Q: What does r²SCAN give for B1 Ga2 In1 N4 [P3m1, trigonal] (P = 12 GPa)?
A: The conduction-band effective mass is 0.23 mₑ.

Task: estimate the SCAN result for Ba2 Nb2 O7 [Cmc2_1, orthorhombic].
Answer: conduction-band effective mass 0.96 mₑ

Task: estimate the SCAN result for Al1 B1 P2 [P3m1, trigonal] (+2% biaxial (0001) strain at constant perpendicular cell length).
Answer: conduction-band effective mass 0.41 mₑ

Q: What does r²SCAN give for GeBiSb3S7 [P3m1]?
A: The conduction-band effective mass is 0.24 mₑ.

Q: What does PBE+D3(BJ) give for rock-salt BaSe?
A: The conduction-band effective mass is 0.40 mₑ.

Measurements on Si3N4 (amorphous) find an electron mass of 0.5 m_e (film, approximate value).
Task: estimate the GGA-PBE result for β-Si3N4.
Answer: conduction-band effective mass 0.50 mₑ

Task: estimate the r²SCAN result for Ge1 O6 Si1 Ti1 [P2, monoclinic] (uniaxially strained by -2.4% along [001]).
Answer: conduction-band effective mass 3.43 mₑ

Task: estimate the DFT-LDA result for Mo1 S1 Se1 [C2/m, monoclinic] (remark: doubtful).
Answer: conduction-band effective mass 0.60 mₑ

Q: What does PBE+D3 give for Au1 K1 O2 [Cmcm, orthorhombic] (+2% strain along [001], no Poisson relaxation) (remark: doubtful: the k-points may have missed a band edge, or a crossing of bands)?
A: The conduction-band effective mass is 1.20 mₑ.

Task: estimate the GGA-PBE result for CsTlTiF6 [P3m1] (remark: doubtful).
Answer: conduction-band effective mass 7.40 mₑ

Task: estimate the GGA-PBE result for monoclinic NaOH [P21/m] (+2.25% biaxial strain in the (010) plane, other dimensions held).
Answer: conduction-band effective mass 0.48 mₑ

Q: What does GGA-PBEsol give for LiCaGaP2 [I-4m2]?
A: The conduction-band effective mass is 0.27 mₑ.